First-principles data

fcc Rh(111) – a-TaN – fcc Rh(111) junction, a-TaN melt-quenched and about 5 Å thick, mean of 3 small samples, listed from the bottom up, close-packed rows parallel, the two leads aligned
functional: DFT-r2SCAN
remark: this method missed its lab check; a learned potential made the glass; it has moments that may be an artifact
unrelaxed work of separation at the weakest rigid cut: 3.71 J/m^2
work of separation with relaxation, at the weakest rigid cut: 3.40 J/m^2

bcc Mo(110) / about 7 Å of melt-quenched MoO2 / bcc W(110) junction, the lowest in energy of 3 small samples, listed from the bottom up, strained by up to 0.3%, close-packed rows parallel
functional: DFT-r2SCAN
remark: this method missed its lab check; a learned potential made the glass; the film has reacted with the leads
unrelaxed work of separation at the weakest rigid cut: 2.45 J/m^2
work of separation with relaxation, at the weakest rigid cut: 1.20 J/m^2
rigid W_sep between the lower Mo and the MoO2: 6.36 J/m^2
rigid W_sep between the MoO2 and the upper W: 9.38 J/m^2